Simulation summary

According to LDA, NbMoN₂ in No. 194 has a formation energy per atom of -1.16 eV atom⁻¹.
According to r²SCAN, a sheet of GeAsSe has a formation energy per atom of -0.19 eV atom⁻¹.